Calculated properties

At the PBEsol ΔSCF on r²SCAN geometries level, a defect pair of a substitutional strontium impurity at the hafnium site and hydrogen in an interstitial position (Sr_Hf–H_i) in ordered Hf0.5Zr0.5O2 (Pc) (polar orthorhombic phase, Hf and Zr in alternate (001) planes, charge -1, atom: Sr with 8 O at 2.26 to 3.07 Å, part of the defect) (remark: such values missed their lab check, which had only other elements) shows a Sr 3d core-level shift with respect to Sr_Hf in the -2 charge state of 0.21 eV.